Computed values

| crystal | symmetry | functional | bulk modulus [GPa] |
|---|---|---|---|
| Pb2SnTiO6 | I4mm | DFT-PBE | 67 |
| hexagonal Pt2Bi3 | No. 194 | PET-OMat-S (machine-learned potential) | 89 |